First-principles data

Q: What does DFT-r2SCAN give for AgCdBi (space group C2/m) (in the AgZnBi lattice)?
A: The average nearest-neighbor distance is 2.797 angstrom and the mean Cd-site bond distance (CN = 8) is 2.891 angstrom.

Q: What does DFT-r2SCAN give for LuBS3 (space group C2/m)?
A: The mean Lu-site bond distance (CN = 8) is 2.825 angstrom.

Task: estimate the DSH result for SrPbS₂ (space group R-3m).
Answer: calculated E_gap 2.71 eV

Task: estimate the DD-RSH-CAM result for Sr₂ZnTe₂F₂ (space group P-4m2).
Answer: calculated E_gap 3.27 eV

Q: What does GW (G₀W₀@HSE06) give for NaGaSi (space group P6₃/mmc)?
A: The calculated E_gap is 0.77 eV.

Task: estimate the MACE-MPA-0 (machine-learned potential) result for HfCoCuSi₂ (space group I-4m2) (in the HfRhCuSi₂ lattice).
Answer: softest optical mode frequency at q = 0 (negative if unstable) 82.36 cm-1

Q: What does DFT-r2SCAN give for Pb₅GeSe₆ (space group C2/m) (remark: doubtful)?
A: The reciprocal of the direction-averaged inverse hole effective mass is 0.125 m₀.

Q: What does SevenNet-0 (machine-learned potential) give for V₃Cr₂W₇ (space group Immm)?
A: The heat of formation is -0.19 eV atom⁻¹.

Task: estimate the HISS+SOC result for Ta₃Ir (space group Pm-3n).
Answer: cell volume per atom 16.8 Å3/atom

Q: What does vdW-DF-C09 give for AgH₄MoNSe₄ (space group I-4)?
A: The calculated minimum direct band gap is 1.103 eV.

Task: estimate the r2SCAN+SOC result for In₂GaAsSb₂ (space group P3m1).
Answer: heat of formation -0.27 eV atom⁻¹

Q: What does DFT-PBEsol give for GeBiF₅ (space group C2/c)?
A: The heat of formation is -2.21 eV atom⁻¹.

Q: What does SevenNet-0+D3(BJ) (machine-learned potential) give for Zn₄S₂SeTe (space group Amm2)?
A: The softest optical mode frequency at q = 0 (negative if unstable) is 47.97 cm-1.

Q: What does DFT (LDA) give for Na2TlNbO4 (space group I-42m)?
A: The heat of formation is -2.23 eV atom⁻¹.

Q: What does DFT-HSE06 give for Pb3Hg2S3Te2 (space group R3m)?
A: The cell volume per atom is 27.1 Å3/atom.

Task: estimate the DFT-PBEsol result for HfScSi (space group Ima2).
Answer: cell volume per atom 18.7 Å3/atom